DFT results

compound & symmetry & case & functional & remark & result \\
\hline
H-terminated Ge(110) except at the reaction site & - & reaction PCl3(g) → PCl2* + Cl* (dissociative adsorption) at two bonded surface atoms (bare Ge and bare Ge), slab model with a 1.36 nm² lateral cell & r²SCAN+rVV10 & - & P-Ge bond length of the newly formed bond in the product 2.41 Å; Cl-Ge bond length of the newly formed bond in the product 2.20 Å \\
HfC & Fm$\bar{3}$m, no. 225 & boron trapped by the hafnium vacancy & r²SCAN+rVV10 on rescaled r²SCAN geometries & not checked against measurements; the lone vacancy reconstructs, with host C displaced off the lattice sites & log10 of the vacancy-to-host-atom ratio at which half of the boron is trapped at 100 °C -69.5; log10 of the vacancy-to-host-atom ratio at which half of the boron is trapped at 400 °C -38.4; log10 of the vacancy-to-host-atom ratio at which half of the boron is trapped at 800 °C -24.0 \\
Pd on Mo's site in amorphous MoN & - & mean over sites & r2SCAN meta-GGA & not checked against measurements; a learned potential made the glass; only 1 site gave a value; sites were chosen for an easy hop of the host's atom & solute–vacancy binding energy for an adjacent Mo vacancy (positive = attraction) 0.50 eV; relative activation energy for vacancy hopping vs Mo (barrier difference less binding) -1.18 eV \\
4H-SiC (P63mc) with Ti on 6.25% of the Si sites (3.0×10²¹ cm⁻³) & - & periodic array of neutral dopants, site beside 4 C (quasi-cubic), at the undoped r2SCAN lattice, site symmetry 3m, no spin-orbit coupling & r2SCAN meta-GGA & not checked against measurements; another form is close in energy, and other methods may prefer it & number of itinerant carriers in the host bands per dopant 0.00 \\
Al$_2$SbAs & P$\bar{4}$m2, no. 115 & K on the Al site, ordered alloy & DD-RSH-CAM & spin-orbit coupling matters here, and is left out & trap level E$_t$ − E$_v$ (-2/-1) 0.94 eV; trap depth E$_c$ − E$_t$ (-2/-1) 0.48 eV \\
GaAs (110) surface, otherwise clean & - & reaction H* + H* → H2(g) (recombinative desorption) at two bonded surface atoms (Ga-H and Bi-H), slab model with a 1.35 nm² lateral cell & ωB97M-V//r²SCAN+rVV10 & not checked against measurements & overall reaction energy, products separated -0.39 eV; energy change of reaction up to the adsorbed products -0.51 eV; energy cost of desorbing the gaseous product from the surface 0.11 eV \\
clean Co(0001) surface & - & surface Co atom (bonded to 9 Co, and to C of the adsorbate; 0.1 Å above the adsorbate-free surface's top heavy atom) beside intact adsorbed Pt(MeCp)Me3, adsorbed at an areal density of 1.19/nm² & PBEsol ΔSCF on r²SCAN+rVV10 geometries & its lab check passed, but had no case like this; its calibration, in a metal, may not carry over; at best metastable, as a reacted form is lower; about the mean of a spin-split line & Co 2p3/2 core-level binding energy relative to E$_F$ (calibrated against one experimental peak) 778.21 eV \\
gas-phase protolysis Ru(EtCp)(dmpd) + HCOOH → Ru(HCOO)(dmpd) + EtCpH & - & EtCpH: 1-ethylcyclopentadiene, dmpd: 2,4-dimethylpentadienyl & transition-state theory with Eckart tunneling on PBE0-D3(BJ)//ωB97X-D3(BJ) & the same calculation in ωB97M-V missed its lab check on rates & log₁₀[k$_∞$(100 °C)/(cm³ molec⁻¹ s⁻¹)] -36.4; log₁₀[k$_∞$(200 °C)/(cm³ molec⁻¹ s⁻¹)] -31.9; log₁₀[k$_∞$(300 °C)/(cm³ molec⁻¹ s⁻¹)] -28.8; log₁₀[k$_∞$(400 °C)/(cm³ molec⁻¹ s⁻¹)] -26.7 \\
clean SrO-terminated (001) surface of tetragonal SrTiO$_3$ & - & etch step SOCl2(g) → Cl (on 4 Sr) + SOCl (on 1 O and 3 Sr), with the surface's Ti-O, Sr-O, Sr-O and Sr-O parted (SOCl2 breaking its S-Cl bond), periodic surface cell, 1.21 nm² in area & r²SCAN+rVV10 & the path starts from an adduct; the saddle covers only a later part of the step; the saddle may be that of another motion & zero-point energy correction to the activation barrier, measured from the initial state of the path 0.00 eV \\
amorphous In-Ga-Zn-O (In:Ga:Zn = 1:3:6) & - & O atom (of a hydroxyl; neighbours Zn at 1.96 Å (which has 4 O), Zn at 2.00 Å (4 O), Zn at 2.21 Å (4 O); H at 0.979 Å; 0.98 Å from the defect) at interstitial H (charge +1; as a hydroxyl; nearest metals Zn at 2.4 Å, Zn at 2.4 Å, Zn at 2.6 Å, Ga at 2.8 Å and Zn at 2.8 Å) & LAK with a full core hole on r²SCAN geometries & such values missed their lab check; a learned potential made the glass; includes a lasting rearrangement of the glass & O K-edge XANES onset shift (same atom, with defect minus without) 2.33 eV; shift in the center of gravity of the O K-edge absorption relative to the same atom without the defect 0.64 eV \\
bcc W Σ5 (210)[001] symmetrical tilt grain boundary with F impurity & - & most stable site, solute coverage of 1 atom per 0.90 nm² & r2SCAN meta-GGA & - & shortest F–W interatomic distance involving the solute 2.19 Å; net Bader charge of the F solute -0.82 e; site volume of the F solute from Voronoi tessellation 15.0 Å³ \\
gaseous InCl2(hfac)⁻ & - & doublet, anion of: dichloro(hexafluoroacetylacetonato)indium & ωB97X-D3(BJ) & - & In Hirshfeld charge 0.66 e; Hirshfeld charge q(Cl) per atom -0.33 e; net Hirshfeld charge on the coordinated hfac -0.99 e; integrated spin density on the In atom (Hirshfeld partitioning) 0.01; Hirshfeld spin population on each Cl atom 0.00; Hirshfeld spin density on the hexafluoroacetylacetonato (hfac) ligand 0.99 \\
NH$_2$/NH-terminated β-Si$_3$N$_4$(10$\bar{1}$0) (4.5 NH$_2$/nm², 4.5 NH/nm²) & - & etch step (*N)2SiF2 + H2O(g) → (*N)SiF2(OH) + *NH (H2O breaking the Si-N back bond; once the site has reacted with 1 HF), simulation box with 1.32 nm² in-plane area & r²SCAN+rVV10 & charges from the smooth valence density & total QTAIM charge of the gas-derived atoms at the transition state -0.16 e; sum of the Bader charges of the atoms from the gas phase (products adsorbed) -0.39 e \\
amorphous In-Ga-Zn oxide (In:Ga:Zn = 4:1:1) & - & O atom (neighbours Ga at 1.79 Å (which has 4 O), In at 2.05 Å (5 O), In at 2.22 Å (6 O)), defect-free, quenched sample 5, 1 eV broadening, energy scale calibrated to ZnO's measured peak & r²SCAN with half a core hole & such values missed their lab check; a learned potential made the glass & O K-edge absorption threshold (taken at a cross-section of 0.25 Mb) 531.94 eV; center of gravity of the O K-edge absorption from 528 to 548 eV 538.98 eV; O K-edge XANES peak energy (peak 1 of 3) 534.0 eV; absorption peak position E$_{peak}$ at the O K edge (peak 2 of 3) 536.7 eV; O K-edge absorption peak energy (3rd of 3 peaks) 545.1 eV \\
amorphous In-Ga-Zn-O (In:Ga:Zn = 1:2:1) & - & O atom (neighbours Ga at 1.82 Å (which has 4 O), Ga at 1.88 Å (4 O), Zn at 2.03 Å (5 O); 3.13 Å from the defect) at an O vacancy (charge 0; the missing O was bonded to 2 Ga and 1 Zn; nearest metals Ga at 1.6 Å, Ga at 1.9 Å, Zn at 2.6 Å, Ga at 3.0 Å and Ga at 3.1 Å) & r2SCAN meta-GGA & not checked against measurements; a learned potential made the glass; with the core hole its sign may differ & initial-state O 1s core-level binding energy shift relative to the O average in the defect-free film 0.14 eV; initial-state O 1s core-level binding energy shift relative to the same atom in the defect-free structure -0.45 eV \\
first intermediate in the aqueous cleavage of the Si-Si bond of SiH3-SiH3 (a cluster model of silicon) by water & - & 6 further explicit waters, in pure water, associative path; at this point: adduct & B3LYP-D4/C-PCM & - & distance between the central Si and the leaving Si 2.352 Å; d(Si–O) of the new bond 1.970 Å; ∠(new ligand–central atom–leaving group) 93 ° \\
a-InGaZnO$_4$ surface at a coverage of 6.9 OH/nm² & - & band of the symmetric Sn-C stretch of CH3 bonded to Sn (one mode per cell) at the reacting site after the step O-SnMe3* + H2O → O-SnMe2(OH)* + CH4 (earlier: SnMe4 binds at O-H and loses Me as CH4), computational cell 1.2 nm² in area & rev-vdW-DF2 & such values missed their lab check in r2SCAN+rVV10; one small patch, and a learned potential made the glass; the product may have lower forms & vibrational frequency in the harmonic approximation 490 cm-1 \\
metal–ferroelectric–metal stack (P4mm PbZr$_{0.5}$Ti$_{0.5}$O$_3$ (001) film, TiN (001) electrodes, short-circuited) & - & 17 cation planes thick, ending in (Zr,Ti)O2, ordered alloy, rock-salt TiN strained to fit the film, abrupt single-domain model & HSE06 band edges on the r²SCAN+rVV10 line-up & this method missed its lab check; the electrode is strained by up to 5.5%; carriers spilled into the film in r2SCAN+rVV10, so barriers and fields reflect a pinned band edge, not the interface & Schottky barrier for electrons Φ$_{Bn}$ (P away from the contact) 0.51 eV; electron SBH at the interface on the head side of the polarization vector -0.06 eV; hole injection barrier at the electrode from which the polarization points away 3.02 eV; E$_F$ − E$_V$ at the interface that the polarisation points towards 3.59 eV \\
zinc-blende GaSb & F-43m & vacancy of Ga next to a vacancy of Sb, in its lowest form at each charge & DD-r²SCAN & not checked against measurements & minimum principal component of the elastic dipole tensor for q = 0 (positive = expansive) -2.6 eV; middle principal value of the elastic dipole tensor P$_{ij}$ at q = 0 (positive = expands the crystal) 1.3 eV; elastic dipole tensor, max. principal value (q = 0, > 0 for expansion) 1.3 eV \\
rutile SnO$_2$ & - & Ag on the Sn site, charge -1, spin 1, about D2h symmetry, nucleus: Sn with 6 O at 2.06 to 2.07 Å, 5.86 Å from the atom with the most spin, mean of 12 alike & r²SCAN on HSE06 geometries & - & local spin population from Voronoi analysis 0.000 electrons \\
α-Al$_2$O$_3$ & - & Zn on the Al site adjacent to Zr on the Al site, charge +1, spin 1/2, about C1 symmetry, nucleus: O with 4 Al at 1.88 to 2.04 Å, 2.42 Å from the atom with the most spin & DD-PBE0 on HSE06 geometries & - & isotropic part of the ¹⁷O hyperfine tensor -29.7 MHz; A$_{dip}$(¹⁷O) (A∥ = A$_{iso}$ + 2A_dip) -29.5 MHz; quadrupolar coupling constant χ of oxygen-17 -1.33 MHz; local spin population from Voronoi analysis 0.168 electrons \\
(11$\bar{2}$0) surface of AlN, otherwise clean & - & reaction H2O(g) + H* → OH* + H2(g) (exchange with a surface group; the molecule's H atom bonds to the surface group's H atom, and the rest of the molecule stays on the surface) at a surface Al atom, simulation box cross-sectional area: 1.07 nm2 & transition-state theory on HSE06-D3(BJ)//r²SCAN+rVV10 & not checked against measurements; a lower path may exist; the saddle may be that of another motion & decadic logarithm of the unimolecular rate constant (s⁻¹) for reaction of the adsorbed complex at 1100 °C 10.6; decadic logarithm of the unimolecular rate constant (s⁻¹) for reaction of the adsorbed complex at 1350 °C 11.4; decadic logarithm of the unimolecular rate constant (s⁻¹) for reaction of the adsorbed complex at 1600 °C 12.1 \\
solid Pd(C11H21N2)2 (C11H21N2 has SMILES CC(=CC(C)=NC(C)C)[N-]C(C)C) & - & molecular crystal, space group P-1, 2 formula units per primitive cell & r²SCAN+rVV10//rev-vdW-DF2 & the same calculation in rev-vdW-DF2 missed its lab check on differences between like compounds & magnitude of the static lattice energy (vibrations neglected) 145.3 kJ/mol; Δ$_{sub}$H at 298 K (approximated by static Δ$_{sub}$E − 2RT) 140.3 kJ/mol \\
C on Si's site with added F near the interface of SiO2 on the polar faces of 4H-SiC & - & 5.8 Å into the 4H-SiC from interface 1, the Si face, (0001), of 4H-SiC against SiO2 & r2SCAN meta-GGA & one site in one model; not checked against measurements & detachment energy of fluorine as a free atom, with the charge state staying at +1 1.49 eV; detachment energy of fluorine as a free atom, with the charge state staying at 0 -0.37 eV; E$_b$ vs. free F atom (E$_F$ = E$_v$ + E$_g$/2 in 4H-SiC, > 0 if bound) -0.17 eV; fluorine binding energy referenced to the isolated atom in the n-type limit (Fermi energy at the CBM of 4H-SiC, positive if favorable) 0.98 eV \\